Calculated properties

rock-salt ScS in Fm-3m
functional: HSE06
density of states within about 0.4 eV of the Fermi level: 0.413 states/eV per atom

MnCo2Ga3 in P4/mmm
functional: HSEsol
density of states within about 0.2 eV of the Fermi level: 0.218 states/eV per atom
spin polarisation near the Fermi level: -23.28 %
largest spin moment on one atom: 3.361 μB

InNbO4 in P2/c, germanium dopant on a niobium site (GeNb), 1 out of 4
functional: r2SCAN
lattice constant a: 4.812 Å
lattice constant b: 5.754 Å
lattice constant c: 5.142 Å
mean distance from the doped site to its 6 nearest neighbours: 1.908 Å
change in volume per atom: -1.942 %

Ag2HgSnS2Te2 in C2, arsenic dopant on a sulfur site (AsS), 1 out of 8
functional: r2SCAN
substitution energy: 1.11 eV